At the r²SCAN on HSE06 geometries level, Al on Y's site next to Hf on Y's site in cubic Y2O3 [Ia-3] (charge 0, spin 1/2, on the Y site with 6 O at a mean 2.28 Å and the Y site with 6 O at a mean 2.28 Å, about C1 symmetry, nucleus: Y with 6 O at 2.26 to 2.35 Å, 3.8 Å from the atom with the most spin) (remark: hardly checked against measurements for such a metal; the orbital term is left out, and may be large; the isotropic part lacks core polarization) shows an A_iso(⁸⁹Y) of -18.6 MHz and an anisotropic ⁸⁹Y hyperfine parameter b (A∥ = a + 2b) of -2.79 MHz.